When tin-119 Mössbauer spectra of SnAuYTe3 (No. 62) is calculated with r2SCAN+rVV10, the δ_IS (Sn, rel. to CaSnO3 or SnO2) is 3.63 mm/s, the nuclear quadrupole splitting of Sn is 0.41 mm/s, the electric field gradient V_zz at Sn is -4.49 ×10²¹ V/m² and the quadrupole asymmetry parameter for tin is 0.81. When tin-119 Mössbauer spectra of SnZn3Au4Sr2 (No. 115) is calculated with DFT-r2SCAN, the δ_IS (Sn, rel. to CaSnO3 or SnO2) is 1.88 mm/s, the nuclear quadrupole splitting of Sn is 0.59 mm/s, the electric field gradient V_zz at Sn is -7.13 ×10²¹ V/m² and the quadrupole asymmetry parameter for tin is 0.00. We ran DFT-r2SCAN on tin-119 Mössbauer spectra of Sn2PdTi6 (No. 189) and found that its δ_IS (Sn, rel. to CaSnO3 or SnO2) is 1.72 mm/s, its nuclear quadrupole splitting of Sn is -1.42 mm/s, its electric field gradient V_zz at Sn is 17.1 ×10²¹ V/m² and its quadrupole asymmetry parameter for tin is 0.04. When tin-119 Mössbauer spectra of SnLa4P2 (No. 122) is calculated with r2SCAN+rVV10, the δ_IS (Sn, rel. to CaSnO3 or SnO2) is 1.91 mm/s, the nuclear quadrupole splitting of Sn is -0.02 mm/s, the electric field gradient V_zz at Sn is 0.26 ×10²¹ V/m² and the quadrupole asymmetry parameter for tin is 0.00. When tin-119 Mössbauer spectra of SnAg2GeS4 (No. 31) is calculated with DFT-r2SCAN, the δ_IS (Sn, rel. to CaSnO3 or SnO2) is 3.50 mm/s, the nuclear quadrupole splitting of Sn is 0.91 mm/s, the electric field gradient V_zz at Sn is -10.9 ×10²¹ V/m² and the quadrupole asymmetry parameter for tin is 0.00. When tin-119 Mössbauer spectra of SnPd8As2 (No. 12) is calculated with DFT-r2SCAN, the δ_IS (Sn, rel. to CaSnO3 or SnO2) is 1.54 mm/s, the nuclear quadrupole splitting of Sn is 0.93 mm/s, the electric field gradient V_zz at Sn is -10.8 ×10²¹ V/m² and the quadrupole asymmetry parameter for tin is 0.50. We ran r2SCAN+rVV10 on tin-119 Mössbauer spectra of SnPmCsS3 (No. 11) and found that its δ_IS (Sn, rel. to CaSnO3 or SnO2) is 2.80 mm/s, its nuclear quadrupole splitting of Sn is 1.11 mm/s, its electric field gradient V_zz at Sn is -13.4 ×10²¹ V/m² and its quadrupole asymmetry parameter for tin is 0.01. When tin-119 Mössbauer spectra of SnIn6Mg5 (No. 71) is calculated with DFT-r2SCAN, the δ_IS (Sn, rel. to CaSnO3 or SnO2) is 2.70 mm/s, the nuclear quadrupole splitting of Sn is -0.58 mm/s, the electric field gradient V_zz at Sn is 6.86 ×10²¹ V/m² and the quadrupole asymmetry parameter for tin is 0.36. We ran DFT-r2SCAN on the 119Sn Mössbauer spectrum of K3LiPb2Sn2 (Cmcm) and found that its δ_IS (Sn, rel. to CaSnO3 or SnO2) is 2.35 mm/s, its nuclear quadrupole splitting of Sn is -0.56 mm/s, its electric field gradient V_zz at Sn is 6.36 ×10²¹ V/m² and its quadrupole asymmetry parameter for tin is 0.61. When the 119Sn Mössbauer spectrum of CaRh3SnGe (P-6m2) is calculated with DFT-r2SCAN, the δ_IS (Sn, rel. to CaSnO3 or SnO2) is 1.65 mm/s, the nuclear quadrupole splitting of Sn is 1.19 mm/s, the electric field gradient V_zz at Sn is -14.3 ×10²¹ V/m² and the quadrupole asymmetry parameter for tin is 0.00. We ran DFT-r2SCAN on tin-119 Mössbauer spectra of Sn2In3RhY3 (No. 189) and found that its δ_IS (Sn, rel. to CaSnO3 or SnO2) is 1.78 mm/s, its nuclear quadrupole splitting of Sn is 1.24 mm/s, its electric field gradient V_zz at Sn is -15.0 ×10²¹ V/m² and its quadrupole asymmetry parameter for tin is 0.00. We ran DFT-r2SCAN on tin-119 Mössbauer spectra of Bi2SnIn8 (No. 71) and found that its δ_IS (Sn, rel. to CaSnO3 or SnO2) is 2.75 mm/s, its nuclear quadrupole splitting of Sn is -0.73 mm/s, its electric field gradient V_zz at Sn is 8.83 ×10²¹ V/m² and its quadrupole asymmetry parameter for tin is 0.10. When tin-119 Mössbauer spectra of Bi4SnLa8Te3 (No. 166) is calculated with r2SCAN+rVV10, the δ_IS (Sn, rel. to CaSnO3 or SnO2) is 1.97 mm/s, the nuclear quadrupole splitting of Sn is 0.11 mm/s, the electric field gradient V_zz at Sn is -1.37 ×10²¹ V/m² and the quadrupole asymmetry parameter for tin is 0.00. When tin-119 Mössbauer spectra of Sn2InIr (No. 63) is calculated with DFT-r2SCAN, the δ_IS (Sn, rel. to CaSnO3 or SnO2) is 1.97 mm/s, the nuclear quadrupole splitting of Sn is -0.67 mm/s, the electric field gradient V_zz at Sn is 8.05 ×10²¹ V/m² and the quadrupole asymmetry parameter for tin is 0.01. We ran DFT-r2SCAN on tin-119 Mössbauer spectra of SnPd2SrSi (No. 129) and found that its δ_IS (Sn, rel. to CaSnO3 or SnO2) is 1.94 mm/s, its nuclear quadrupole splitting of Sn is 1.30 mm/s, its electric field gradient V_zz at Sn is -15.7 ×10²¹ V/m² and its quadrupole asymmetry parameter for tin is 0.00. We ran DFT-r2SCAN on the 119Sn Mössbauer spectrum of Ba5Ga2Al3Sn (P-6m2) and found that its δ_IS (Sn, rel. to CaSnO3 or SnO2) is 1.95 mm/s, its nuclear quadrupole splitting of Sn is -0.14 mm/s, its electric field gradient V_zz at Sn is 1.72 ×10²¹ V/m² and its quadrupole asymmetry parameter for tin is 0.00. When the 119Sn Mössbauer spectrum of La3ScSn2 (Immm) is calculated with DFT-r2SCAN, the δ_IS (Sn, rel. to CaSnO3 or SnO2) is 1.83 mm/s, the nuclear quadrupole splitting of Sn is -0.51 mm/s, the electric field gradient V_zz at Sn is 6.15 ×10²¹ V/m² and the quadrupole asymmetry parameter for tin is 0.07. We ran DFT-r2SCAN on tin-119 Mössbauer spectra of SnRh2Ac (No. 166) and found that its δ_IS (Sn, rel. to CaSnO3 or SnO2) is 1.59 mm/s, its nuclear quadrupole splitting of Sn is -1.30 mm/s, its electric field gradient V_zz at Sn is 15.7 ×10²¹ V/m² and its quadrupole asymmetry parameter for tin is 0.00. We ran DFT-r2SCAN on the 119Sn Mössbauer spectrum of Ag4GaSn (Imma) and found that its δ_IS (Sn, rel. to CaSnO3 or SnO2) is 2.43 mm/s, its nuclear quadrupole splitting of Sn is -0.90 mm/s, its electric field gradient V_zz at Sn is 9.77 ×10²¹ V/m² and its quadrupole asymmetry parameter for tin is 0.86. When the 119Sn Mössbauer spectrum of K2NpSnBr8 (P2/m) is calculated with DFT-r2SCAN, the δ_IS (Sn, rel. to CaSnO3 or SnO2) is 4.14 mm/s, the nuclear quadrupole splitting of Sn is 1.37 mm/s, the electric field gradient V_zz at Sn is -16.4 ×10²¹ V/m² and the quadrupole asymmetry parameter for tin is 0.17. When the 119Sn Mössbauer spectrum of alpha-HC(NH2)2SnI3 (Amm2) is calculated with DFT-r2SCAN, the δ_IS (Sn, rel. to CaSnO3 or SnO2) is 3.81 mm/s, the nuclear quadrupole splitting of Sn is -0.31 mm/s, the electric field gradient V_zz at Sn is 3.63 ×10²¹ V/m² and the quadrupole asymmetry parameter for tin is 0.35. We ran DFT-r2SCAN on tin-119 Mössbauer spectra of Sn2NiTa6 (No. 189) and found that its δ_IS (Sn, rel. to CaSnO3 or SnO2) is 1.52 mm/s, its nuclear quadrupole splitting of Sn is -0.83 mm/s, its electric field gradient V_zz at Sn is 9.96 ×10²¹ V/m² and its quadrupole asymmetry parameter for tin is 0.00. We ran r2SCAN+rVV10 on tin-119 Mössbauer spectra of SnAuLaTe3 (No. 11) and found that its δ_IS (Sn, rel. to CaSnO3 or SnO2) is 3.69 mm/s, its nuclear quadrupole splitting of Sn is 0.48 mm/s, its electric field gradient V_zz at Sn is -5.74 ×10²¹ V/m² and its quadrupole asymmetry parameter for tin is 0.31. When tin-119 Mössbauer spectra of SnY2I2 (No. 164) is calculated with r2SCAN+rVV10, the δ_IS (Sn, rel. to CaSnO3 or SnO2) is 1.85 mm/s, the nuclear quadrupole splitting of Sn is 0.02 mm/s, the electric field gradient V_zz at Sn is -0.28 ×10²¹ V/m² and the quadrupole asymmetry parameter for tin is 0.00.